A Zn atom (bonded to 4 O; 3.73 Å from the defect) at an O vacancy (charge +2; the missing O was bonded to 1 In, 2 Ga and 1 Zn; nearest metals Ga at 1.9 Å, Ga at 2.0 Å, Zn at 2.1 Å, In at 2.5 Å and Zn at 3.7 Å) in amorphous InGaZnO4 of low density (5.24 g/cm³) was studied in r2SCAN meta-GGA (remark: such values missed their lab check; a learned potential made the glass; includes a lasting rearrangement of the glass), where its ⁶⁷Zn quadrupolar coupling constant C_Q equals 24.0 MHz and its electric field gradient asymmetry parameter equals 0.17.